Within revTPSS, copper(I) tetrabromoaluminate (CuAlBr4) (space group I-4) (remark: doubtful: it includes the strain energy of another functional's geometry) is found to have a formation energy of -0.88 eV/atom. Ti2MgZnGa2 (space group P-6m2) (1 + 1 superlattice) was studied in DFT (r2SCAN), where its volume equals 16.0 Å³/atom. Within GW (G₀W₀@HSE06), scandium nitride (ScN) (space group P4_2/mnm) is found to have a median energy of the optical transitions of 7.502 eV. Within LAK, intermetallic MoRuCo (space group P6_3/mmc) is found to have a calculated band gap of 0.00 eV. Ti2SeS (space group P-3m1) (2 + 2 superlattice) was studied in DFT (r2SCAN), where its volume equals 16.0 Å³/atom. calcium magnesium hydride (Ca2MgH6) (space group P-3m1) was studied in DFT (PBEsol), where its formation energy equals -0.46 eV/atom. gadolinium lutetium oxide (GdLuO3) (space group P3m1) (superlattice with 1/1 periodicity) was studied in DFT (r2SCAN), where its magnetic moment equals 1.40 μB/atom. indium antimonide (InSb) (space group P4/nmm) was studied in DFT (PBEsol), where its density equals 7.132 g/cm³, its mean distance to the nearest neighbour equals 3.007 Å, its lattice constant a equals 4.807 Å, its lattice constant c equals 4.767 Å and its mean distance from Sb to its 4 nearest neighbours equals 3.007 Å. In the lab, InSb (zincblende, F-43m) shows a density of 5.7751 g/cm³ (300 K). AgInSeS (space group P3m1) (superlattice with 3/3 periodicity) was studied in PET-OMat-S (machine-learned potential), where its formation energy equals -0.34 eV/atom. intermetallic AgAuAl2 (space group Pm) (superlattice with 3/3 periodicity) was studied in DFT (r2SCAN), where its calculated band gap equals 0.00 eV. Within DFT (PBEsol), iron cobalt carbide (FeCoC) (space group P2/m) (superlattice with 1/1 periodicity) is found to have a density of states within about 0.4 eV of the Fermi level of 0.984 states/eV per atom, a spin polarisation near the Fermi level of -35.47 % and a largest spin moment on one atom of 1.326 μB. intermetallic AgAu6In (space group P-6m2) was studied in DFT-LDA (remark: doubtful: it includes the strain energy of another functional's geometry), where its formation energy equals -0.09 eV/atom.